Computed values

## chalcopyrite BeSiAs₂ (I-42d, #122)
r²SCAN's bands fitted to HSE06's (with spin-orbit coupling) results
E_CBM − E_VBM of the bands used (HSE06+SOC): 1.46 eV

## γ-germanium telluride (Pnma, #62)
r²SCAN's bands fitted to HSE06's (with spin-orbit coupling) results
E_CBM − E_VBM of the bands used (HSE06+SOC): 0.35 eV

## Li₂PdO₂ (Immm, #71)
r²SCAN's bands fitted to HSE06's (with spin-orbit coupling) results
E_CBM − E_VBM of the bands used (HSE06+SOC): 3.29 eV

## BaHfN₂ (P4/nmm, #129)
r²SCAN's bands fitted to HSE06's (with spin-orbit coupling) results
E_CBM − E_VBM of the bands used (HSE06+SOC): 2.21 eV

## Al₂SbP (I-42d, #122)
r²SCAN's bands fitted to HSE06's (with spin-orbit coupling) results
E_CBM − E_VBM of the bands used (HSE06+SOC): 1.70 eV

## HfH₂S (R3m, #160)
r²SCAN's bands fitted to HSE06's (with spin-orbit coupling) results
E_CBM − E_VBM of the bands used (HSE06+SOC): 0.98 eV

## ScInTe3 (Cmc21)
r²SCAN's bands fitted to HSE06's (with spin-orbit coupling) results
E_CBM − E_VBM of the bands used (HSE06+SOC): 0.73 eV

## hexagonal GaTe (P63/mmc)
r²SCAN's bands fitted to HSE06's (with spin-orbit coupling) results
E_CBM − E_VBM of the bands used (HSE06+SOC): 0.48 eV

## Al₂SnTe (I-42d, #122)
r²SCAN's bands fitted to HSE06's (with spin-orbit coupling) results
E_CBM − E_VBM of the bands used (HSE06+SOC): 1.47 eV

## BaYAgTe3 (Cmcm)
r²SCAN's bands fitted to HSE06's (with spin-orbit coupling) results
E_CBM − E_VBM of the bands used (HSE06+SOC): 1.09 eV

## Ag2GaAlO4 (P-3m1), temperature: 300, bands: hse06, carriers: holes, doping: 19
r²SCAN's bands fitted to HSE06's (with spin-orbit coupling) results
E_CBM − E_VBM of the bands used (HSE06+SOC): 2.41 eV

## GaAl₄Sb₅ (Imm2, #44)
r²SCAN's bands fitted to HSE06's (with spin-orbit coupling) results
E_CBM − E_VBM of the bands used (HSE06+SOC): 1.38 eV

## Ba₂SiTe₄ (P2₁/m, #11)
r²SCAN's bands fitted to HSE06's (with spin-orbit coupling) results
E_CBM − E_VBM of the bands used (HSE06+SOC): 1.60 eV

## SrSn₃Te₄ (R-3m, #166), temperature: 600, bands: hse06, carriers: holes, doping: 19
r²SCAN's bands fitted to HSE06's (with spin-orbit coupling) results
E_CBM − E_VBM of the bands used (HSE06+SOC): 0.56 eV

## SnSb₂Te₄ (R-3m, #166)
r²SCAN's bands fitted to HSE06's (with spin-orbit coupling) results
E_CBM − E_VBM of the bands used (HSE06+SOC): 0.17 eV

## Be₂Sn₂AsP₃ (C2, #5)
r²SCAN's bands fitted to HSE06's (with spin-orbit coupling) results
E_CBM − E_VBM of the bands used (HSE06+SOC): 1.42 eV

## AgZn₃GaS₅ (P1, #1)
r²SCAN's bands fitted to HSE06's (with spin-orbit coupling) results
E_CBM − E_VBM of the bands used (HSE06+SOC): 2.90 eV

## K₂MgSnTe₄ (I-42m, #121)
r²SCAN's bands fitted to HSE06's (with spin-orbit coupling) results
E_CBM − E_VBM of the bands used (HSE06+SOC): 1.47 eV

## CaBi2Ta2O9 (Cmc21)
r²SCAN's bands fitted to HSE06's (with spin-orbit coupling) results
E_CBM − E_VBM of the bands used (HSE06+SOC): 4.01 eV

## NaBeSb (P6₃/mmc, #194), temperature: 900, bands: hse06, carriers: electrons, doping: 19
r²SCAN's bands fitted to HSE06's (with spin-orbit coupling) results
E_CBM − E_VBM of the bands used (HSE06+SOC): 1.29 eV

## HgZnTe₂ (I-42d, #122)
r²SCAN's bands fitted to HSE06's (with spin-orbit coupling) results
E_CBM − E_VBM of the bands used (HSE06+SOC): 0.79 eV

## BaAg2GeS4 (P3121)
r²SCAN's bands fitted to HSE06's (with spin-orbit coupling) results
E_CBM − E_VBM of the bands used (HSE06+SOC): 2.33 eV

## Li₂HgGeO₄ (I-42m, #121)
r²SCAN's bands fitted to HSE06's (with spin-orbit coupling) results
E_CBM − E_VBM of the bands used (HSE06+SOC): 2.46 eV

## rubidium chromate (Pnma, #62)
r²SCAN's bands fitted to HSE06's (with spin-orbit coupling) results
E_CBM − E_VBM of the bands used (HSE06+SOC): 4.60 eV

## Pb2TeS (R-3m)
r²SCAN's bands fitted to HSE06's (with spin-orbit coupling) results
E_CBM − E_VBM of the bands used (HSE06+SOC): 0.32 eV

## Bi₃W₂SbO₁₂ (P1, #1)
r²SCAN's bands fitted to HSE06's (with spin-orbit coupling) results
E_CBM − E_VBM of the bands used (HSE06+SOC): 2.72 eV

## Sr8P5I (I-4)
r²SCAN's bands fitted to HSE06's (with spin-orbit coupling) results
E_CBM − E_VBM of the bands used (HSE06+SOC): 2.36 eV

## sulvanite-type copper tantalum telluride
r²SCAN's bands fitted to HSE06's (with spin-orbit coupling) results
E_CBM − E_VBM of the bands used (HSE06+SOC): 1.58 eV

## Zn2TeS (Cm)
r²SCAN's bands fitted to HSE06's (with spin-orbit coupling) results
E_CBM − E_VBM of the bands used (HSE06+SOC): 1.94 eV

## Li2MgSiS4 (Pmn21)
r²SCAN's bands fitted to HSE06's (with spin-orbit coupling) results
E_CBM − E_VBM of the bands used (HSE06+SOC): 4.49 eV

## BeAl₂S₄ (I-42m, #121)
r²SCAN's bands fitted to HSE06's (with spin-orbit coupling) results
E_CBM − E_VBM of the bands used (HSE06+SOC): 3.98 eV

## Rb₂MgTe₂ (Ibam, #72)
r²SCAN's bands fitted to HSE06's (with spin-orbit coupling) results
E_CBM − E_VBM of the bands used (HSE06+SOC): 3.05 eV